Computed values

Crystal  Case  Theory  Ru-O distance in the transition state (breaking bond) [Å]  Magnitude of the transition state's imaginary frequency (rigid slab) [cm-1]  Net Bader charge on the adsorbate in the transition state [e]  Zero-point correction to the forward barrier [eV]
the reaction RuO3* → RuO2* + O* on Ru(0001) precovered with 7.9 CO per nm²  1.02 nm² cell  rev-vdW-DF2  2.22  195  -0.97  -0.04